Computed values

Within SevenNet-l3i5 (machine-learned potential), Zn3MgS2Se2 (R3m) is found to have an E_form of -0.91 eV/atom.